With r2SCAN0, we obtain for the point defect H_i^{0} in Al5BP6 (Cm) (36-atom cell) (remark: doubtful) a theoretical largest spacing between adjacent energy levels near the Fermi level of 2.306 eV.